Computed values

DFT (PBE) gives manganese iron cobalt phosphide (Mn$_{3}$FeCo$_{4}$P$_{4}$) (space group Pm, monoclinic) a mean density of states in a window of roughly ±0.4 eV centred on E$_{F}$ of 0.567 states/eV per atom, a spin polarization near the Fermi level of -31.31 % and a maximum spin magnetic moment on a single atom of 2.516 μ_B.